Relaxed structures from a DFT study of the etch step (*N)2ZrF2 + HF(g) → (*N)ZrF3 + *NH (HF breaking the Zr-N back bond; once the site has reacted with 1 HF; Zr in place of the reacting Si atom; the site also has a dative bond to *NH; the site also has a dative bond to *NH2) on β-Si3N4(0001) with 6.0 NH2 and 6.0 NH per nm²

They can include metastable forms, forms that only their symmetry keeps from distorting, and reference structures, such as a clean host or a free molecule. Many lattices were held, and may come from another functional. Learned potentials proposed many of the starting structures, and made any amorphous part.

A slab (3 F, 45 H, 68 N, 44 Si and 1 Zr atoms), relaxed in r2SCAN+rVV10 with the first 60 atoms held:
161
Lattice="13.1581 0 0 -6.5791 11.3953 0 0 0 25" pbc="T T F"
H 10.907 0.976 6
H 6.859 1.361 6
H 1.971 1.461 6
H 4.328 4.775 6
H 0.28 5.159 6
H 8.55 5.26 6
H -2.251 8.573 6
H 6.859 8.958 6
H 1.971 9.058 6
H 4.546 1.866 6.36
H -0.657 2.727 6.36
H 9.269 3.005 6.359
H -2.033 5.664 6.36
H 5.922 6.525 6.36
H 2.689 6.803 6.359
H 4.546 9.463 6.36
H -0.657 10.323 6.36
H -3.89 10.602 6.359
N 8.772 0 7.197
Si 10.487 0.212 7.197
Si 7.731 1.379 7.197
Si 1.52 2.207 7.197
N -0.203 2.392 7.197
N 4.609 2.426 7.197
N 8.752 2.779 7.197
N 2.193 3.798 7.197
Si 3.908 4.011 7.197
Si 1.152 5.177 7.197
Si 8.099 6.006 7.197
N -1.97 6.225 7.197
N 6.376 6.191 7.197
N 2.173 6.577 7.197
N -4.386 7.597 7.197
Si -2.672 7.809 7.197
Si 7.731 8.975 7.197
Si 1.52 9.804 7.197
N -0.203 9.989 7.197
N 4.609 10.023 7.197
N -4.406 10.375 7.197
N 4.386 0 8.649
N 10.985 1.02 8.649
N 1.97 1.372 8.649
N 6.783 1.406 8.649
Si 5.059 1.591 8.649
Si -1.152 2.42 8.649
Si 9.251 3.586 8.649
N -2.193 3.799 8.649
N 4.406 4.818 8.649
N 0.203 5.205 8.649
N 8.549 5.171 8.649
Si -1.52 5.389 8.649
Si 5.427 6.218 8.649
Si 2.672 7.384 8.649
N 4.386 7.597 8.649
N -2.173 8.617 8.649
N 1.97 8.969 8.649
N 6.782 9.003 8.649
Si 5.059 9.188 8.649
Si -1.152 10.017 8.649
Si -3.908 11.183 8.649
N 8.777 0.01 10.135
Si 10.499 0.206 10.111
Si 7.735 1.396 10.105
Si 1.509 2.192 10.127
N -0.224 2.409 10.109
N 4.615 2.416 10.091
N 8.751 2.803 10.099
Si 3.911 4.001 10.111
Si 1.159 5.18 10.113
Si 8.075 6.002 10.099
N -1.943 6.225 10.091
N 6.351 6.184 10.097
N 2.177 6.589 10.096
N 8.769 7.582 10.127
Si -2.67 7.799 10.097
Si 7.739 8.968 10.096
Si 1.517 9.809 10.1
N -0.205 9.983 10.084
N 4.621 10.016 10.094
N -4.356 10.323 10.061
N 2.193 3.79 10.16
N 1.938 1.279 11.492
Si 5.065 1.577 11.538
Si -1.201 2.44 11.538
N -2.175 8.611 11.545
Si -1.143 9.992 11.54
Si -3.87 11.162 11.479
N 10.997 1.005 11.585
N 6.79 1.439 11.561
Si 9.226 3.63 11.553
N 10.94 3.83 11.614
N 4.394 4.797 11.578
N 0.227 5.186 11.584
N 8.516 5.199 11.564
Si -1.498 5.404 11.553
Si 5.406 6.205 11.561
Si 2.673 7.407 11.552
N 4.392 7.606 11.632
N 1.955 8.978 11.554
N 6.815 9.065 11.562
Si 5.088 9.191 11.553
N -2.164 11.375 11.604
N 4.443 2.408 12.891
N 8.746 2.742 12.936
N -2.049 6.271 12.916
N 6.429 6.279 12.924
N 2.193 6.532 12.935
N -0.157 10 12.931
N 4.572 10.05 12.931
Si 10.452 0.197 13.041
Si 7.716 1.377 13.023
N -0.306 2.499 13.05
Si 8.118 6.079 13.008
Si -2.677 7.853 13.017
Si 7.729 9.053 13.04
Si 1.536 9.8 13.023
N -4.395 10.464 12.979
Si 3.893 4.029 13.067
Si 1.164 5.174 13.066
N 8.746 0.006 13.162
N -4.385 7.677 13.166
H -0.368 3.45 13.448
N 2.198 3.823 13.419
Zr 1.777 1.667 13.539
H -2.455 5.64 13.608
H 2.94 6.52 13.63
H 6.07 6.945 13.609
H -3.615 10.336 13.633
H -0.536 10.64 13.626
H 4.495 1.861 13.748
H -0.921 1.999 13.709
H 9.45 2.808 13.665
H 4.251 9.414 13.66
N 6.733 1.347 14.437
N 4.504 4.856 14.434
N 0.075 5.161 14.397
N 8.674 5.245 14.419
N -2.236 8.747 14.418
N 2.097 8.99 14.432
N 6.743 8.971 14.45
N 10.923 0.974 14.508
H 5.478 5.115 14.475
H -0.615 5.897 14.452
H 8.297 4.32 14.579
H 1.785 8.048 14.621
H -1.261 8.926 14.61
H 6.194 2.154 14.717
H 6.219 9.812 14.656
F 0.526 0.715 14.768
H 11.806 0.725 14.949
F 3.14 1.244 14.915
H 2.206 3.919 15.015
H 7.111 0.874 15.245
H 10.202 1.134 15.196
H 4.1 4.642 15.337
H 0.472 4.927 15.299
H 8.645 5.793 15.269
H -2.754 8.54 15.261
H 7.283 8.718 15.27
H 2.157 9.544 15.275
F 2.162 3.982 16.007

A slab (3 F, 45 H, 68 N, 44 Si and 1 Zr atoms), relaxed in r2SCAN+rVV10 with the first 60 atoms held:
161
Lattice="13.1581 0 0 -6.5791 11.3953 0 0 0 25" pbc="T T F"
H 10.907 0.976 6
H 6.859 1.361 6
H 1.971 1.461 6
H 4.328 4.775 6
H 0.28 5.159 6
H 8.55 5.26 6
H -2.251 8.573 6
H 6.859 8.958 6
H 1.971 9.058 6
H 4.546 1.866 6.36
H -0.657 2.727 6.36
H 9.269 3.005 6.359
H -2.033 5.664 6.36
H 5.922 6.525 6.36
H 2.689 6.803 6.359
H 4.546 9.463 6.36
H -0.657 10.323 6.36
H -3.89 10.602 6.359
N 8.772 0 7.197
Si 10.487 0.212 7.197
Si 7.731 1.379 7.197
Si 1.52 2.207 7.197
N -0.203 2.392 7.197
N 4.609 2.426 7.197
N 8.752 2.779 7.197
N 2.193 3.798 7.197
Si 3.908 4.011 7.197
Si 1.152 5.177 7.197
Si 8.099 6.006 7.197
N -1.97 6.225 7.197
N 6.376 6.191 7.197
N 2.173 6.577 7.197
N -4.386 7.597 7.197
Si -2.672 7.809 7.197
Si 7.731 8.975 7.197
Si 1.52 9.804 7.197
N -0.203 9.989 7.197
N 4.609 10.023 7.197
N -4.406 10.375 7.197
N 4.386 0 8.649
N 10.985 1.02 8.649
N 1.97 1.372 8.649
N 6.783 1.406 8.649
Si 5.059 1.591 8.649
Si -1.152 2.42 8.649
Si 9.251 3.586 8.649
N -2.193 3.799 8.649
N 4.406 4.818 8.649
N 0.203 5.205 8.649
N 8.549 5.171 8.649
Si -1.52 5.389 8.649
Si 5.427 6.218 8.649
Si 2.672 7.384 8.649
N 4.386 7.597 8.649
N -2.173 8.617 8.649
N 1.97 8.969 8.649
N 6.782 9.003 8.649
Si 5.059 9.188 8.649
Si -1.152 10.017 8.649
Si -3.908 11.183 8.649
N 8.775 0.019 10.126
Si 10.5 0.209 10.111
Si 7.73 1.4 10.111
Si 1.519 2.191 10.134
N -0.217 2.404 10.107
N 4.606 2.404 10.1
N 8.746 2.803 10.098
N 2.192 3.792 10.133
Si 3.903 4.004 10.105
Si 1.16 5.181 10.107
Si 8.076 6 10.1
N -1.959 6.223 10.082
N 6.355 6.186 10.094
N 2.18 6.59 10.095
N 8.767 7.58 10.116
Si -2.678 7.796 10.098
Si 7.739 8.962 10.094
Si 1.528 9.818 10.096
N -0.208 9.988 10.093
N 4.619 10.018 10.092
N -4.349 10.323 10.069
N 1.972 1.3 11.502
Si -1.19 2.435 11.535
Si 9.232 3.627 11.549
Si -1.505 5.396 11.533
Si 2.677 7.417 11.545
N 1.993 8.997 11.535
N 6.806 9.037 11.549
Si 5.084 9.188 11.549
Si -3.916 11.163 11.502
N 11.006 1.004 11.582
N 6.783 1.44 11.577
Si 5.065 1.6 11.558
N 10.945 3.82 11.595
N 4.395 4.806 11.561
N 0.212 5.216 11.56
N 8.515 5.191 11.561
Si 5.411 6.205 11.558
N 4.396 7.602 11.634
N -2.188 8.588 11.562
Si -1.124 9.935 11.552
N -2.162 11.354 11.743
N 4.376 2.407 12.912
N 8.756 2.751 12.935
N -2.034 6.233 12.911
N 6.42 6.239 12.935
N 2.154 6.596 12.942
N -0.12 9.923 12.923
N 4.588 10.054 12.929
Si 10.461 0.199 13.038
Si 7.735 1.387 13.045
N -0.293 2.515 13.047
Si 3.842 4.061 13.036
Si 1.145 5.219 13.036
Si 8.114 6.048 13.018
Si -2.684 7.795 13.044
Si 7.709 9.004 13.03
Si 1.574 9.795 13.017
N -4.439 10.408 12.962
N 8.755 0.007 13.125
N -4.395 7.646 13.142
N 2.158 3.878 13.239
H -2.135 11.345 13.213
H -0.39 3.462 13.445
Zr 1.827 1.838 13.579
H -2.408 5.6 13.616
H 2.897 6.562 13.641
H 6.058 6.895 13.629
H -0.875 1.982 13.708
H 9.449 2.831 13.673
H 4.297 9.424 13.673
H -3.757 10.426 13.715
H 4.665 2.015 13.803
H -0.6 10.215 13.765
F -2.153 11.309 14.262
N 4.417 4.862 14.44
N 0.106 5.152 14.415
N 8.687 5.243 14.432
N 10.929 0.969 14.508
N 6.906 1.553 14.535
H 5.398 5.09 14.521
N 6.738 8.925 14.45
N 2.125 9.028 14.451
H -0.579 5.874 14.58
N -2.142 8.381 14.56
H 6.484 2.452 14.73
H 8.326 4.332 14.674
H 1.823 8.092 14.673
H -1.139 8.435 14.682
H 6.255 9.781 14.693
F 0.609 0.774 14.769
H 6.316 0.822 14.91
H 11.807 0.714 14.954
H -2.571 9.176 15.013
H 10.2 1.132 15.188
F 2.947 2 15.208
H 8.803 5.829 15.248
H 4.04 4.475 15.297
H 0.561 4.856 15.269
H 7.267 8.604 15.253
H 2.192 9.619 15.269

A slab (3 F, 45 H, 68 N, 44 Si and 1 Zr atoms), relaxed in r2SCAN+rVV10 with the first 60 atoms held:
161
Lattice="13.1581 0 0 -6.5791 11.3953 0 0 0 25" pbc="T T F"
H 10.907 0.976 6
H 6.859 1.361 6
H 1.971 1.461 6
H 4.328 4.775 6
H 0.28 5.159 6
H 8.55 5.26 6
H -2.251 8.573 6
H 6.859 8.958 6
H 1.971 9.058 6
H 4.546 1.866 6.36
H -0.657 2.727 6.36
H 9.269 3.005 6.359
H -2.033 5.664 6.36
H 5.922 6.525 6.36
H 2.689 6.803 6.359
H 4.546 9.463 6.36
H -0.657 10.323 6.36
H -3.89 10.602 6.359
N 8.772 0 7.197
Si 10.487 0.212 7.197
Si 7.731 1.379 7.197
Si 1.52 2.207 7.197
N -0.203 2.392 7.197
N 4.609 2.426 7.197
N 8.752 2.779 7.197
N 2.193 3.798 7.197
Si 3.908 4.011 7.197
Si 1.152 5.177 7.197
Si 8.099 6.006 7.197
N -1.97 6.225 7.197
N 6.376 6.191 7.197
N 2.173 6.577 7.197
N -4.386 7.597 7.197
Si -2.672 7.809 7.197
Si 7.731 8.975 7.197
Si 1.52 9.804 7.197
N -0.203 9.989 7.197
N 4.609 10.023 7.197
N -4.406 10.375 7.197
N 4.386 0 8.649
N 10.985 1.02 8.649
N 1.97 1.372 8.649
N 6.783 1.406 8.649
Si 5.059 1.591 8.649
Si -1.152 2.42 8.649
Si 9.251 3.586 8.649
N -2.193 3.799 8.649
N 4.406 4.818 8.649
N 0.203 5.205 8.649
N 8.549 5.171 8.649
Si -1.52 5.389 8.649
Si 5.427 6.218 8.649
Si 2.672 7.384 8.649
N 4.386 7.597 8.649
N -2.173 8.617 8.649
N 1.97 8.969 8.649
N 6.782 9.003 8.649
Si 5.059 9.188 8.649
Si -1.152 10.017 8.649
Si -3.908 11.183 8.649
N 8.772 0.015 10.136
Si 10.496 0.208 10.111
Si 7.729 1.401 10.113
Si 1.514 2.192 10.125
N -0.219 2.406 10.104
N 4.608 2.412 10.092
N 8.751 2.804 10.1
N 2.195 3.792 10.149
Si 3.911 4.002 10.107
Si 1.161 5.181 10.112
Si 8.077 6.002 10.099
N -1.946 6.221 10.092
N 6.354 6.188 10.096
N 2.178 6.592 10.099
N 8.769 7.582 10.126
Si -2.67 7.796 10.097
Si 7.737 8.966 10.095
Si 1.518 9.812 10.1
N -0.205 9.981 10.088
N 4.618 10.017 10.094
N -4.359 10.321 10.059
N 1.955 1.28 11.487
Si 5.052 1.564 11.536
Si -1.188 2.433 11.535
N -2.175 8.599 11.549
Si -1.145 9.981 11.542
Si -3.876 11.154 11.479
N 10.999 1.005 11.583
N 6.78 1.453 11.576
Si 9.237 3.63 11.551
N -2.205 3.825 11.618
N 4.406 4.799 11.571
N 0.23 5.195 11.582
N 8.522 5.198 11.564
Si -1.491 5.402 11.554
Si 5.409 6.211 11.559
Si 2.67 7.415 11.554
N 4.391 7.608 11.636
N 1.956 8.987 11.556
N 6.812 9.064 11.562
Si 5.085 9.195 11.554
N -2.167 11.36 11.598
N 4.361 2.363 12.901
N 8.759 2.753 12.936
N -2.026 6.262 12.927
N 6.425 6.269 12.931
N 2.182 6.55 12.944
N -0.161 9.994 12.936
N 4.566 10.053 12.933
Si 10.447 0.203 13.04
Si 7.722 1.399 13.044
N -0.249 2.476 13.017
Si 3.879 4.03 13.043
Si 8.118 6.07 13.01
Si -2.675 7.835 13.022
Si 7.733 9.046 13.036
Si 1.534 9.811 13.026
N -4.384 10.448 12.978
N 8.74 0.015 13.143
Si 1.175 5.173 13.058
N -4.387 7.667 13.16
N 2.2 3.828 13.325
H -0.344 3.408 13.447
Zr 1.893 1.751 13.522
H -2.427 5.632 13.622
H 2.923 6.548 13.643
H 6.08 6.952 13.606
H -3.589 10.293 13.608
H -0.801 1.925 13.682
H 4.785 1.994 13.749
H 9.474 2.798 13.657
H 4.227 9.418 13.655
H -0.619 10.466 13.71
N 4.507 4.807 14.434
N 0.115 5.124 14.418
N 8.683 5.248 14.422
N -2.26 8.715 14.431
N 2.096 9.011 14.442
N 6.744 8.965 14.445
N 10.92 0.979 14.506
N 6.856 1.569 14.506
H 5.47 5.106 14.477
H 8.356 4.307 14.59
H -0.563 5.861 14.55
H 1.766 8.075 14.629
H 6.183 9.787 14.63
H -1.31 8.907 14.706
F 0.642 0.877 14.828
H 6.497 2.474 14.774
H 11.8 0.742 14.956
H 6.444 0.833 15.065
F 3.205 1.272 15.061
H 10.19 1.127 15.189
H -2.863 8.626 15.235
H 4.132 4.514 15.325
H 0.539 4.828 15.287
H 8.658 5.798 15.271
H 7.282 8.743 15.276
H 2.103 9.579 15.28
H 4.222 0.389 15.605
F -1.613 11.235 15.911

A slab (3 F, 45 H, 68 N, 44 Si and 1 Zr atoms), relaxed in r2SCAN+rVV10 with the first 60 atoms held:
161
Lattice="13.1581 0 0 -6.5791 11.3953 0 0 0 25" pbc="T T F"
H 10.907 0.976 6
H 6.859 1.361 6
H 1.971 1.461 6
H 4.328 4.775 6
H 0.28 5.159 6
H 8.55 5.26 6
H -2.251 8.573 6
H 6.859 8.958 6
H 1.971 9.058 6
H 4.546 1.866 6.36
H -0.657 2.727 6.36
H 9.269 3.005 6.359
H -2.033 5.664 6.36
H 5.922 6.525 6.36
H 2.689 6.803 6.359
H 4.546 9.463 6.36
H -0.657 10.323 6.36
H -3.89 10.602 6.359
N 8.772 0 7.197
Si 10.487 0.212 7.197
Si 7.731 1.379 7.197
Si 1.52 2.207 7.197
N -0.203 2.392 7.197
N 4.609 2.426 7.197
N 8.752 2.779 7.197
N 2.193 3.798 7.197
Si 3.908 4.011 7.197
Si 1.152 5.177 7.197
Si 8.099 6.006 7.197
N -1.97 6.225 7.197
N 6.376 6.191 7.197
N 2.173 6.577 7.197
N -4.386 7.597 7.197
Si -2.672 7.809 7.197
Si 7.731 8.975 7.197
Si 1.52 9.804 7.197
N -0.203 9.989 7.197
N 4.609 10.023 7.197
N -4.406 10.375 7.197
N 4.386 0 8.649
N 10.985 1.02 8.649
N 1.97 1.372 8.649
N 6.783 1.406 8.649
Si 5.059 1.591 8.649
Si -1.152 2.42 8.649
Si 9.251 3.586 8.649
N -2.193 3.799 8.649
N 4.406 4.818 8.649
N 0.203 5.205 8.649
N 8.549 5.171 8.649
Si -1.52 5.389 8.649
Si 5.427 6.218 8.649
Si 2.672 7.384 8.649
N 4.386 7.597 8.649
N -2.173 8.617 8.649
N 1.97 8.969 8.649
N 6.782 9.003 8.649
Si 5.059 9.188 8.649
Si -1.152 10.017 8.649
Si -3.908 11.183 8.649
N 8.779 0.008 10.13
Si 10.5 0.204 10.112
Si 7.739 1.392 10.1
Si 1.5 2.218 10.107
N -0.228 2.399 10.119
N 4.594 2.406 10.093
N 8.753 2.796 10.092
N 2.196 3.786 10.148
Si 3.914 4.005 10.106
Si 1.156 5.186 10.114
Si 8.075 6.003 10.1
N -1.947 6.227 10.086
N 6.354 6.19 10.094
N 2.18 6.588 10.095
N 8.772 7.582 10.125
Si -2.668 7.8 10.098
Si 7.738 8.962 10.096
Si 1.514 9.81 10.1
N -0.21 9.99 10.088
N 4.628 10.018 10.096
N -4.364 10.334 10.07
N 1.803 1.219 11.545
Si 5.081 1.595 11.548
Si 9.221 3.625 11.544
Si -1.495 5.412 11.548
N -2.18 8.612 11.547
N 1.955 8.983 11.549
Si -1.148 9.994 11.547
Si -3.845 11.104 11.524
N 4.411 0.002 11.616
H 0.878 0.776 11.647
N 11.003 1.002 11.586
N 6.796 1.435 11.554
Si -1.222 2.456 11.552
N 10.929 3.842 11.593
N 4.4 4.803 11.557
N 0.222 5.196 11.569
N 8.503 5.184 11.557
Si 5.408 6.204 11.559
Si 2.67 7.411 11.553
N 4.39 7.601 11.633
N 6.809 9.034 11.555
Si 5.086 9.182 11.555
N 4.495 2.442 12.897
N 8.752 2.732 12.924
N 6.417 6.237 12.935
N -2.023 6.272 12.916
N 2.165 6.566 12.939
N -0.161 9.999 12.932
N 4.573 10.048 12.927
N -4.378 10.328 12.935
Si 10.452 0.192 13.046
Si 7.721 1.372 13.02
Si 3.861 4.037 13.031
Si 8.107 6.026 13.02
Si -2.685 7.839 13.024
Si 7.727 8.976 13.035
Si 1.534 9.797 13.023
N -0.356 2.522 13.07
Si 1.172 5.179 13.053
N 8.747 0.001 13.152
N 2.187 3.827 13.244
N -4.387 7.609 13.172
H -0.413 3.487 13.431
H -2.375 5.638 13.632
H 2.914 6.54 13.632
H 6.054 6.891 13.629
H -0.546 10.62 13.642
H 4.455 1.847 13.722
H -0.996 2.045 13.725
H 9.442 2.821 13.664
H 4.29 9.416 13.673
H -3.693 10.374 13.69
Zr 1.709 1.873 13.947
N 6.747 1.338 14.436
N 4.393 4.885 14.432
N 0.129 5.142 14.412
N 8.659 5.186 14.428
N -2.237 8.71 14.434
N 6.731 8.906 14.439
N 2.09 8.999 14.439
F 0.415 0.434 14.503
N 10.904 0.973 14.515
H 8.26 4.277 14.616
H 5.371 5.085 14.579
H -0.508 5.895 14.615
H 1.779 8.059 14.636
H -1.263 8.878 14.635
H 6.16 2.115 14.7
H 6.29 9.791 14.664
F 3.25 0.977 14.823
H 11.788 0.712 14.947
H 7.121 0.866 15.246
H 10.182 1.136 15.2
H 0.451 4.626 15.222
H 7.251 8.591 15.25
H 3.907 4.649 15.287
H 8.674 5.751 15.268
H -2.775 8.537 15.27
H 2.164 9.563 15.274
F 1.142 2.747 15.606

A slab (3 F, 45 H, 68 N, 44 Si and 1 Zr atoms), relaxed in r2SCAN+rVV10 with the first 60 atoms held:
161
Lattice="13.1581 0 0 -6.5791 11.3953 0 0 0 25" pbc="T T F"
H 10.907 0.976 6
H 6.859 1.361 6
H 1.971 1.461 6
H 4.328 4.775 6
H 0.28 5.159 6
H 8.55 5.26 6
H -2.251 8.573 6
H 6.859 8.958 6
H 1.971 9.058 6
H 4.546 1.866 6.36
H -0.657 2.727 6.36
H 9.269 3.005 6.359
H -2.033 5.664 6.36
H 5.922 6.525 6.36
H 2.689 6.803 6.359
H 4.546 9.463 6.36
H -0.657 10.323 6.36
H -3.89 10.602 6.359
N 8.772 0 7.197
Si 10.487 0.212 7.197
Si 7.731 1.379 7.197
Si 1.52 2.207 7.197
N -0.203 2.392 7.197
N 4.609 2.426 7.197
N 8.752 2.779 7.197
N 2.193 3.798 7.197
Si 3.908 4.011 7.197
Si 1.152 5.177 7.197
Si 8.099 6.006 7.197
N -1.97 6.225 7.197
N 6.376 6.191 7.197
N 2.173 6.577 7.197
N -4.386 7.597 7.197
Si -2.672 7.809 7.197
Si 7.731 8.975 7.197
Si 1.52 9.804 7.197
N -0.203 9.989 7.197
N 4.609 10.023 7.197
N -4.406 10.375 7.197
N 4.386 0 8.649
N 10.985 1.02 8.649
N 1.97 1.372 8.649
N 6.783 1.406 8.649
Si 5.059 1.591 8.649
Si -1.152 2.42 8.649
Si 9.251 3.586 8.649
N -2.193 3.799 8.649
N 4.406 4.818 8.649
N 0.203 5.205 8.649
N 8.549 5.171 8.649
Si -1.52 5.389 8.649
Si 5.427 6.218 8.649
Si 2.672 7.384 8.649
N 4.386 7.597 8.649
N -2.173 8.617 8.649
N 1.97 8.969 8.649
N 6.782 9.003 8.649
Si 5.059 9.188 8.649
Si -1.152 10.017 8.649
Si -3.908 11.183 8.649
N 8.773 0.005 10.119
Si 10.492 0.2 10.104
Si 7.737 1.393 10.1
Si 1.514 2.219 10.089
N -0.219 2.402 10.109
N 4.625 2.417 10.09
N 8.768 2.792 10.098
N 2.197 3.807 10.138
Si 3.921 3.999 10.108
Si 1.163 5.19 10.097
Si 8.085 6.004 10.1
N -1.958 6.206 10.098
N 6.361 6.185 10.093
N 2.175 6.597 10.099
N 8.774 7.59 10.125
Si -2.666 7.795 10.103
Si 7.74 8.979 10.101
Si 1.505 9.812 10.097
N -0.219 9.986 10.094
N 4.622 10.013 10.096
N -4.393 10.374 10.093
N 2.006 1.353 11.458
N 6.787 1.426 11.546
N 1.958 8.987 11.547
N 10.981 0.999 11.572
Si 5.066 1.578 11.55
Si -1.164 2.401 11.56
Si 9.247 3.601 11.561
N 4.411 4.8 11.563
N 0.217 5.201 11.559
N 8.549 5.179 11.553
Si -1.506 5.388 11.562
Si 5.416 6.204 11.556
Si 2.671 7.423 11.551
N 4.389 7.599 11.642
N -2.167 8.59 11.557
N 6.803 9.002 11.554
Si 5.089 9.182 11.553
Si -1.161 9.993 11.559
Si -3.902 11.183 11.552
N -2.179 3.791 11.686
N -2.183 11.38 11.654
H 2.243 1.998 12.212
H 0.257 1.333 12.949
N 4.538 2.439 12.925
N 8.735 2.725 12.936
N 6.434 6.225 12.924
N -0.163 9.975 12.942
N 4.588 10.052 12.938
N -4.472 10.378 12.945
Si 10.439 0.192 13.026
Si 7.7 1.361 13.01
Si 3.917 4.031 13.046
Si 1.195 5.188 12.978
Si 8.122 6.026 13.008
N -2.028 6.239 12.95
N 2.154 6.593 12.957
Si -2.673 7.837 13.036
Si 7.724 8.975 13.031
Si 1.528 9.796 13.018
N -0.222 2.238 13.065
N 2.159 11.393 13.133
N -4.377 7.612 13.173
N 2.229 3.878 13.275
H 4.149 1.807 13.622
H -2.556 5.62 13.574
H 2.942 6.5 13.603
H 6.079 6.872 13.628
H 4.212 9.416 13.643
H -0.528 10.62 13.643
H -0.997 2.082 13.728
H 9.453 2.752 13.655
H -3.904 10.574 13.764
H -0.767 5.298 14.329
N 6.718 1.292 14.421
N 4.424 4.916 14.434
N 0.208 5.033 14.448
N 8.689 5.191 14.416
N -2.229 8.712 14.444
N 6.731 8.87 14.441
N 2.126 9.021 14.436
N 10.806 0.996 14.508
H 6.05 2.028 14.599
H 8.323 4.263 14.583
H 5.406 5.088 14.589
H 1.85 8.071 14.634
H -1.25 8.867 14.637
H 6.095 9.635 14.621
F 2.398 1.341 14.795
Zr 1.262 2.928 14.889
H 11.657 0.934 15.051
H 10.027 1.11 15.14
H 0.574 5.615 15.199
H 7.159 0.967 15.27
H 3.929 4.703 15.292
H 8.667 5.744 15.263
H -2.745 8.483 15.282
H 7.24 8.629 15.282
H 2.152 9.592 15.27
F -0.294 2.266 15.916
F 2.158 3.914 16.309

A slab (3 F, 45 H, 68 N, 44 Si and 1 Zr atoms), relaxed in r2SCAN+rVV10 with the first 60 atoms held:
161
Lattice="13.1581 0 0 -6.5791 11.3953 0 0 0 25" pbc="T T F"
H 10.907 0.976 6
H 6.859 1.361 6
H 1.971 1.461 6
H 4.328 4.775 6
H 0.28 5.159 6
H 8.55 5.26 6
H -2.251 8.573 6
H 6.859 8.958 6
H 1.971 9.058 6
H 4.546 1.866 6.36
H -0.657 2.727 6.36
H 9.269 3.005 6.359
H -2.033 5.664 6.36
H 5.922 6.525 6.36
H 2.689 6.803 6.359
H 4.546 9.463 6.36
H -0.657 10.323 6.36
H -3.89 10.602 6.359
N 8.772 0 7.197
Si 10.487 0.212 7.197
Si 7.731 1.379 7.197
Si 1.52 2.207 7.197
N -0.203 2.392 7.197
N 4.609 2.426 7.197
N 8.752 2.779 7.197
N 2.193 3.798 7.197
Si 3.908 4.011 7.197
Si 1.152 5.177 7.197
Si 8.099 6.006 7.197
N -1.97 6.225 7.197
N 6.376 6.191 7.197
N 2.173 6.577 7.197
N -4.386 7.597 7.197
Si -2.672 7.809 7.197
Si 7.731 8.975 7.197
Si 1.52 9.804 7.197
N -0.203 9.989 7.197
N 4.609 10.023 7.197
N -4.406 10.375 7.197
N 4.386 0 8.649
N 10.985 1.02 8.649
N 1.97 1.372 8.649
N 6.783 1.406 8.649
Si 5.059 1.591 8.649
Si -1.152 2.42 8.649
Si 9.251 3.586 8.649
N -2.193 3.799 8.649
N 4.406 4.818 8.649
N 0.203 5.205 8.649
N 8.549 5.171 8.649
Si -1.52 5.389 8.649
Si 5.427 6.218 8.649
Si 2.672 7.384 8.649
N 4.386 7.597 8.649
N -2.173 8.617 8.649
N 1.97 8.969 8.649
N 6.782 9.003 8.649
Si 5.059 9.188 8.649
Si -1.152 10.017 8.649
Si -3.908 11.183 8.649
N 8.775 0.013 10.13
Si 10.498 0.205 10.111
Si 7.727 1.397 10.112
Si 1.516 2.19 10.131
N -0.221 2.408 10.107
N 4.612 2.413 10.095
N 8.744 2.804 10.099
N 2.193 3.793 10.14
Si 3.909 4 10.108
Si 1.162 5.181 10.108
Si 8.074 6 10.101
N -1.958 6.222 10.086
N 6.353 6.186 10.099
N 2.181 6.591 10.098
N 8.767 7.582 10.134
Si -2.675 7.797 10.09
Si 7.738 8.971 10.099
Si 1.521 9.812 10.097
N -0.203 9.976 10.084
N 4.625 10.016 10.097
N -4.355 10.323 10.065
N 1.948 1.286 11.494
Si 5.053 1.568 11.546
Si -1.196 2.43 11.534
Si -1.502 5.387 11.534
N 1.963 8.987 11.55
Si -1.14 9.99 11.536
Si -3.877 11.173 11.485
N 10.998 1.001 11.585
N 6.781 1.443 11.574
Si 9.225 3.623 11.552
N 10.939 3.818 11.6
N 4.404 4.792 11.575
N 0.216 5.213 11.568
N 8.514 5.196 11.571
Si 5.406 6.202 11.562
Si 2.674 7.416 11.551
N 4.396 7.605 11.636
N -2.17 8.597 11.551
N 6.822 9.06 11.572
Si 5.092 9.191 11.559
N -2.165 11.362 11.593
N 4.369 2.365 12.905
N 8.753 2.748 12.942
N -2.052 6.227 12.915
N 6.421 6.27 12.937
N 2.173 6.571 12.945
N -0.16 9.975 12.929
N 4.571 10.049 12.935
Si 10.444 0.196 13.04
Si 7.716 1.39 13.046
N -0.302 2.51 13.044
Si 3.853 4.019 13.044
Si 1.163 5.193 13.038
Si 8.108 6.061 13.02
Si -2.683 7.798 12.98
Si 1.537 9.804 13.019
N -4.371 10.434 12.975
N 8.738 0.008 13.136
Si 7.74 9.049 13.05
N -4.378 7.662 13.191
N 2.167 3.849 13.267
H -0.385 3.458 13.44
Zr 1.81 1.789 13.558
H -2.486 5.593 13.587
H 2.929 6.521 13.628
H 6.064 6.939 13.62
H -0.889 1.987 13.708
H 9.481 2.773 13.651
H 4.245 9.416 13.664
H -3.643 10.452 13.688
H -0.602 10.496 13.684
H 4.607 1.918 13.786
N 4.447 4.828 14.44
N 0.107 5.137 14.406
N 8.674 5.234 14.432
N 2.093 9.015 14.443
N 10.905 0.98 14.508
N 6.867 1.543 14.526
H 5.427 5.07 14.496
H -0.606 5.838 14.531
H -1.053 8.375 14.539
N -2.061 8.52 14.488
N 6.756 8.973 14.46
H 8.358 4.281 14.559
H 1.831 8.058 14.622
H 6.223 9.815 14.645
F 0.564 0.747 14.747
H 6.41 2.429 14.703
H -2.079 9.895 14.798
H 11.788 0.732 14.949
H 6.31 0.799 14.931
F -1.985 10.921 14.967
H 10.171 1.1 15.192
F 2.985 1.814 15.151
H 4.093 4.447 15.309
H 0.541 4.858 15.275
H 8.563 5.76 15.29
H -2.49 8.031 15.272
H 7.3 8.751 15.287
H 2.109 9.579 15.282
